First-principles data

We ran ωB97X-D3(BJ) on gaseous V(NtBu)F3 (name: (tert-butylimido)trifluorovanadium) and found that its Hirshfeld charge on the V atom is 0.64 e, its Hirshfeld charge on the tert-butylimido ligand is 0.02 e and its Hirshfeld charge on each F atom is -0.22 e.